DFT results

Calculations on tin tantalum molybdenum sulfide (SnTaMoS6) (P3m1) with PBEsol+SOC yield an electronic density of states near the Fermi level (within about 0.2 eV) of 0.346 states/eV per atom. Calculations on Sr2ScIn3O8 (R-3m) (on the lattice of Sr2In3GaO8) with DD-r2SCANH yield a calculated band gap of 4.88 eV. Calculations on intermetallic YCu2Sn2 (P4/nmm) with WC yield an electronic density of states near the Fermi level (within about 0.2 eV) of 0.314 states/eV per atom. Calculations on MgZn4Se2Te3 (R3m) with HSE06 yield a calculated lowest direct bandgap of 1.605 eV. With PBEsol, we obtain for aluminum molybdenum carbide (Al3MoC4) (R-3m) an elastic tensor component C33 of 428.3 GPa, an elastic tensor component C44 of 113.3 GPa, an isotropic Poisson ratio (VRH) of 0.289, a longitudinal sound velocity v_l (polycrystalline) of 8.887 km/s, a polycrystalline transverse sound velocity of 4.843 km/s and a θ_D^el of 754.5 K. Calculations on intermetallic CoNi2AuIn2 (P-4m2) with PBEsol (remark: not the ground state) yield a ΔH_f of 0.07 eV per atom. Calculations on C8H6BrN3O2 (P-1) with r2SCAN+D3(BJ) (remark: doubtful) yield an average electron effective mass of 4.47 m_e. With r2SCAN+D3(BJ), we obtain for C12H16Cl4N2O6Pt (P-1) a calculated band gap of 1.57 eV. With HSE06+D3(BJ), we obtain for technetium(VI) fluoride (TcF6) (R-3) an electronic density of states near the Fermi level (within about 0.2 eV) of 0.709 states/eV per atom. Calculations on intermetallic Co2NiCu4 (P1) with PBEsol yield a net magnetic moment μ of 0.50 μ_B/atom. With PBEsol, we obtain for intermetallic ScMnPt2 (P4/mmm) a net magnetic moment μ of 0.97 μ_B/atom. Calculations on calcium ruthenium silicide (CaRuSi3) (Cmmm) with PBEsol yield a wavenumber of the lowest-lying optical phonon at the Brillouin zone centre (negative if imaginary) of 81.67 1/cm. Calculations on Mg3Zn5S6Te2 (P3m1) with r2SCAN yield an elastic tensor component C13 of 37.27 GPa, an elastic tensor component C33 of 110.1 GPa, an elastic tensor component C44 of 20.60 GPa, an isotropic Poisson ratio (VRH) of 0.318, a longitudinal sound velocity v_l (polycrystalline) of 4.987 km/s and a polycrystalline transverse sound velocity of 2.578 km/s. Calculations on iron vanadium sulfide (FeV2S6) (C2/m) with MS0 yield a calculated band gap of 0.00 eV. Calculations on SnGe2SiO8 (P-4) with MACE-MPA-0 (machine-learned potential) yield a wavenumber of the lowest-lying optical phonon at the Brillouin zone centre (negative if imaginary) of 29.72 1/cm. With r2SCAN, we obtain for calcium lead tin oxide (CaPbSn2O6) (P4/mmm) a volumetric mass density of 7.248 g cm⁻³, an average nearest-neighbour interatomic distance of 2.185 Å, a lattice parameter a of 4.051 Å, a unit-cell edge length c of 8.106 Å and a minimum Pb–neighbor distance d_min of 2.865 Å. With PET-OMat-S (machine-learned potential), we obtain for sodium lithium actinium antimonide (NaLi2AcSb2) (P-3m1) a ΔH_f of -0.82 eV per atom. Calculations on vanadium(IV) oxyfluoride (VOF2) (Imm2) (spins up-up-down-down) with B3LYP yield a net magnetic moment μ of 0.00 μ_B/atom. With PBEsol+DMFT, we obtain for MnSe (P-3m1) (-2% biaxial strain in the (0001) plane) a maximum long-time d-shell magnetic moment in the paramagnetic phase of 4.727 Bohr magnetons and a largest instantaneous d-shell moment m_inst of 4.755 Bohr magnetons. With PET-OMat-S (machine-learned potential), we obtain for Nb3Co8Pt (P3m1) (at 12 GPa) an average volume per atom of 11.9 Å³/atom. With PBEsol, we obtain for niobium cobalt tin antimonide (Nb8Co4SnSb3) (Cm) an average volume per atom of 17.1 Å³/atom. Calculations on CO2 (Pa-3) (at 1.5 GPa) with LDA yield an average electron effective mass of 1.77 m_e. With PBEsol, we obtain for intermetallic Ag3CuRu2 (Amm2) (-0.75% biaxial strain in the (001) plane) a net magnetic moment μ of 0.00 μ_B/atom. Calculations on LaNiO6Br (P312) with HISS (remark: not the ground state) yield an average electron effective mass of 0.91 m_e.